Simulation summary

MoCl5 adsorbed on diamond(100)-(2×1) with one H on each dimer atom, not dissociated, surface concentration 0.99E14 cm-2 by r2SCAN+rVV10 (remark: the gap nearly closes, so it's sensitive to the cell and method) => q_ads (Bader, net) -0.33 e, vacuum energy level shift on adsorption 1.14 eV, adsorbate spin magnetic moment from Hirshfeld partitioning (absolute value) 1.35 Bohr magnetons
pristine Ru(0001), ordered monolayer of the thiol C12H26S (R-SH → RS* + ½ H2, R = dodecyl), 1-molecule cell, 5.29 molecules/nm² by r2SCAN+rVV10 on rev-vdW-DF2 geometries (remark: not checked against measurements) => grafting energy per molecule from the vapour onto the ungrafted surface (favourable when negative) -3.21 eV, WF of the uncoated surface 5.16 eV